Q: What does DFT-LDA give for a (001) slab of LaVO4 (I4_1/a) (11.9 Å film) (remark: doubtful: it includes the strain energy of another functional's geometry)?
A: The surface energy per unit area is 0.87 J/m².

Q: What does DFT (PBEsol) give for a (001) thin film of WAl (about 11 Å thick, with Ni for the outermost Al) (remark: doubtful)?
A: The density of states N(E) averaged over approximately EF ± 0.2 eV is 0.743 states/eV per atom.

Q: What does WC give for a (100) slab of FeCo5Ni2 (I4/mmm) (8.7 Å film)?
A: The net magnetization is 1.60 μB per atom.

Q: What does r2SCAN meta-GGA give for Pt4Ag2Se5S (Cm)?
A: The density ρ is 9.590 g/cm³, the mean nearest-neighbour distance is 2.480 angstrom, the lattice parameter a is 12.68 angstrom, the cell length b is 7.399 angstrom, the length of lattice vector c is 5.252 angstrom and the conventional unit-cell parameter β is 91.18 °.

Task: estimate the HSE12s result for a (11-20) slab of Ta4C2SbAs (P-6m2) (8.3 Å film).
Answer: work function 4.35 eV

Task: estimate the r2SCAN meta-GGA result for KNaLa2Sn4O12 (I4/mmm) (remark: doubtful).
Answer: directional harmonic mean hole mass ⟨1/mh*⟩⁻¹ 1.959 mₑ

Task: estimate the MACE-MPA-0 (machine-learned potential) result for ZnAs4 (P21/c).
Answer: bulk modulus B 50 GPa

Task: estimate the DFT (PBEsol) result for Mn_Fe (site 1 of 3) in Fe3Co5 (P4mm) (1 in 12).
Answer: ΔE_sub 0.16 eV